First-principles data

At the HSE06 level, tetragonal Mn₂Hg₅ [#127] shows a calculated band gap of 0.0 eV.
At the PET-MAD-S 1.6+D3(BJ) (machine-learned potential) level, a rhombohedral CdInAsS(112̄0) slab [#160] (6.3 Å slab) shows a surface energy of 0.7 J/m².